Within r²SCAN, interstitial Co in amorphous Y2O3 (q = 0, mean over supercells) (remark: not checked against measurements; a learned potential made the glass) is found to have a migration barrier over 10 Å from the lowest-energy site of 2.43 eV.
Within r²SCAN+rVV10 on r²SCAN geometries, an extra K atom in amorphous Sc2O3 (charge +1, mean over cells) (remark: not checked against measurements; a learned potential made the glass; a lower path may be missing) is found to have a migration barrier over 10 Å from the lowest-energy site of 3.44 eV.
interstitial Zn in amorphous Ga2O3 (q = +2, mean over supercells) was studied in PBEsol on r²SCAN geometries (remark: not checked against measurements; a learned potential made the glass), where its migration barrier over 10 Å from the lowest-energy site equals 2.50 eV.
Within DD-PBE0 on r²SCAN geometries, interstitial Cd in amorphous Si3N4 (q = 0, mean over supercells) (remark: not checked against measurements; a learned potential made the glass; the guest binds to a flaw of the glass in some cells; a lower path may be missing) is found to have a migration barrier over 10 Å from the lowest-energy site of 4.98 eV.
Within DD-PBE0 on r²SCAN geometries, an extra In atom in hydrogenated amorphous silicon carbonitride (SiCN:H) with 21% H (charge +1, mean over cells) (remark: not checked against measurements; the glass is a bond-switching model; the guest binds to a flaw of the glass in some cells; the glass settles at the lowest site, which raises the barrier; a lower path may be missing) is found to have a migration barrier over 10 Å from the lowest-energy site of 3.04 eV.
Within DD-PBE0 on r²SCAN geometries, interstitial Ge in amorphous Zr2Al2O7 (q = +2, mean over supercells) (remark: not checked against measurements; a learned potential made the glass; a lower path may be missing) is found to have a migration barrier over 10 Å from the lowest-energy site of 2.94 eV.
an extra Ni atom in hydrogenated amorphous silicon carbide (SiC:H) with 42% H (charge 0, mean over cells) was studied in r²SCAN+rVV10 on r²SCAN geometries (remark: not checked against measurements; the glass is a bond-switching model), where its migration barrier over 10 Å from the lowest-energy site equals 1.94 eV.
Within r²SCAN+rVV10 on r²SCAN geometries, interstitial Mo in amorphous WO3 (q = +6, mean over supercells) (remark: not checked against measurements; a learned potential made the glass; a saddle is unconfirmed; a lower path may be missing; the glass settles at the lowest site, which raises the barrier) is found to have a migration barrier over 10 Å from the lowest-energy site of 3.29 eV.
Within r²SCAN+rVV10 on r²SCAN geometries, interstitial Ge in amorphous Ta3N5 (q = +4, mean over supercells) (remark: not checked against measurements; a learned potential made the glass; a lower path may be missing) is found to have a migration barrier over 10 Å from the lowest-energy site of 4.79 eV.
one additional Co atom in a densified amorphous SiO2 network (q = 0, mean over supercells) was studied in DD-PBE0 on r²SCAN geometries (remark: not checked against measurements; the glass is a bond-switching model; an electronic state is unsure), where its migration barrier over 10 Å from the lowest-energy site equals 2.33 eV.
Within PBEsol on r²SCAN geometries, an extra Mo atom in amorphous Al2SiO5 (charge +2, mean over cells) (remark: not checked against measurements; a learned potential made the glass; a lower path may be missing) is found to have a migration barrier over 10 Å from the lowest-energy site of 2.34 eV.
interstitial Ru in amorphous GeO2 (q = +1, mean over supercells) was studied in r²SCAN (remark: not checked against measurements; a learned potential made the glass; an electronic state is unsure), where its migration barrier over 10 Å from the lowest-energy site equals 1.97 eV.
interstitial Ni in amorphous Al2SiO5 (q = 0, mean over supercells) was studied in r²SCAN+rVV10 on r²SCAN geometries (remark: not checked against measurements; a learned potential made the glass), where its migration barrier over 10 Å from the lowest-energy site equals 1.64 eV.
Within r²SCAN, interstitial Na in amorphous GeS2 (q = +1, mean over supercells) (remark: not checked against measurements; a learned potential made the glass; the guest binds to a flaw of the glass in some cells) is found to have a migration barrier over 10 Å from the lowest-energy site of 0.39 eV.
Within r²SCAN+rVV10 on r²SCAN geometries, an extra Co atom in amorphous MgAl2O4 (charge +1, mean over cells) (remark: not checked against measurements; a learned potential made the glass) is found to have a migration barrier over 10 Å from the lowest-energy site of 1.83 eV.
Within HSE06 on r²SCAN geometries, interstitial Rh in amorphous Ta3N5 (q = +1, mean over supercells) (remark: not checked against measurements; a learned potential made the glass) is found to have a migration barrier over 10 Å from the lowest-energy site of 2.77 eV.
interstitial Ir in amorphous HfAl2O5 (q = +1, mean over supercells) was studied in DD-PBE0 on r²SCAN geometries (remark: not checked against measurements; a learned potential made the glass; may be too low, as a lower state was found; a lower path may be missing; an electronic state is unsure), where its migration barrier over 10 Å from the lowest-energy site equals 4.24 eV.
an extra rhodium atom in CH2-bridged organosilicate glass (SiCOH) with a CH2 bridge fraction of 0.25 (q = 0, mean over supercells) was studied in HSE06 on r²SCAN geometries (remark: not checked against measurements; the glass is a bond-switching model), where its migration barrier over 10 Å from the lowest-energy site equals 1.11 eV.
Within r²SCAN, an interstitial Ge atom in organosilicate glass (SiCOH) with CH3:Si = 1:1 (q = 0, mean over supercells) (remark: not checked against measurements; the glass is a bond-switching model; a lower path may be missing) is found to have a migration barrier over 10 Å from the lowest-energy site of 2.83 eV.